LaAlO₃ (I4/mcm) by PBE (remark: without LO-TO splitting) => highest Γ-point phonon frequency 730 cm-1